Calculations on a single Ru adatom on Mo(110) under 3% of biaxial compression with transition-state theory on RPBE with r2SCAN+rVV10's prefactor (remark: not checked against measurements) yield a site-to-site jump frequency per path along the easiest direction at 25 °C of 1.8 s⁻¹, a site-to-site jump frequency per path along the easiest direction at 100 °C of 490 s⁻¹, a site-to-site jump frequency per path along the easiest direction at 250 °C of 290000 s⁻¹ and a site-to-site jump frequency per path along the easiest direction at 400 °C of 1e+07 s⁻¹. With HSE06-D3(BJ)//r2SCAN+rVV10, we obtain for the etch step (*Ge)SiCl3 + *Ge-Cl → *Ge-*Ge + SiCl4(g) (SiCl4 leaving, with a neighbour's Cl; once the site has reacted with 2 Cl2; Ge in place of three of the site's Si neighbours) on mono-Cl-terminated Si(100)-(2×1) (one Cl bonded to each dimer atom) (1.18 nm² supercell) (remark: r2SCAN+rVV10 missed its lab check on barriers; includes the strain of a crowded layer; other bonds change too) an activation energy of the reverse reaction, measured from the adsorbed products of 1.50 eV. Calculations on a surface Al atom (bonded to 4 O, and to F of the adsorbate; 1.1 Å below the adsorbate-free surface's top heavy atom) beside reacted HF (split into F (on Al) and H (on O)) on amorphous Al2O3 with 7.2 OH per nm² (coverage 0.90 per nm²) with r2SCAN ΔSCF on r2SCAN+rVV10 geometries (remark: its lab check passed, but had no case like this; one small patch, and a learned potential made the glass; the surface is metastable, as it has a lower form; other products may be lower) yield an Al 2p3/2 CLS relative to the substrate component of 0.79 eV, an Al 2p3/2 initial-state shift vs. the substrate line of 0.27 eV and a relaxation contribution to the Al 2p3/2 chemical shift with respect to the substrate peak of 0.52 eV. With HISS, we obtain for hydrogen interstitial defect in amorphous In-Ga-Zn oxide of metal composition In:Ga:Zn = 1:1:4 (EF at the CBM, referenced to ½H2) (remark: a learned potential made the glass; not checked against measurements) an inter-sample standard deviation of the defect formation energy at its most stable site, charge +1 of 0.18 eV and a standard deviation across samples of the formation energy at the most stable site in charge state -1 (hydride only for charge -1) of 0.24 eV. Calculations on an O atom (bonded to 2 Ga; 2.86 Å from the defect) at an O vacancy holding one H (charge +1; as H on metal; the missing O was bonded to 1 In, 1 Ga and 1 Zn; nearest metals Zn at 1.8 Å, In at 2.0 Å, Ga at 2.8 Å, Zn at 3.0 Å and Zn at 3.3 Å) in amorphous InGaZnO4 of low density (5.24 g/cm³) with r²SCAN (remark: not checked against measurements; a learned potential made the glass; the structure isn't a minimum in HSE06; without the cell's charged background, about 0.2 eV higher per unit of positive charge; with the core hole its sign may differ) yield an O 1s XPS binding energy shift (initial-state approximation) referenced to the mean of all O sites in the defect-free film of -0.63 eV and an initial-state ΔBE(O 1s) vs. the same atom without the defect of 0.10 eV. Calculations on the gas-phase dissociative electron attachment e⁻ + Al(nPr)Cl2 → AlCl2⁻ + nPr with CCSD(T)//ωB97X-D3(BJ) (remark: not checked against measurements) yield a minimum energy thermochemically required for the reaction at 0 K of 1.05 eV. With RPBE, we obtain for the Σ17 [001] symmetric tilt boundary with (410) boundary planes in CsCl-type RhAl (remark: not checked against measurements) a separation energy of 2.98 J/m2. Calculations on wurtzite AlN with 8.33% Mg and 8.33% Ti on the cation sublattice (zero stress, one Al40Mg4Ti4N48 special quasirandom structure (SQS)) with r2SCAN+rVV10 (remark: the same calculation in HSE06 missed its lab check) yield a calculated Eg (counting any defect levels) of 2.28 eV.